Computed values

| compound | space group | system | method | remark | reorganization energy in charge state +1, from the optimized geometry of charge state 0 [eV] | Huang–Rhys factor in charge state +1, starting from the geometry of charge state 0 | effective phonon energy ħΩ in charge state +1, along the +1/0 configuration coordinate [meV] | reorganization energy in charge state 0, from the optimized geometry of charge state +1 [eV] | Huang–Rhys factor in charge state 0, starting from the geometry of charge state +1 | effective phonon energy ħΩ in charge state 0, along the +1/0 configuration coordinate [meV] |
|---|---|---|---|---|---|---|---|---|---|---|
| θ-Al2O3 | C2/m | Hf on Al's site, on the Al site with 6 O neighbours at a mean 1.93 Å, net spin 0 μB at charge +1 and 1 μB at charge 0 | DD-r²SCAN | such values missed their lab check | 1.71 | 39 | 38 | 1.36 | 31 | 36 |